{"formula": "interfacial C dangling bond (Si₃ back-bonds) at nitrided SiO₂ on polar 4H-SiC", "case": "1.0 Å into the 4H-SiC from interface 2, the C face, (000-1), of 4H-SiC against nitrided SiO2", "xc": "HSE06", "remark": "one site in one model; one charge is only metastable; this method failed its lab check", "trap energy E_T − E_V for the +1/0 transition, with E_V of 4H-SiC [eV]": -0.21}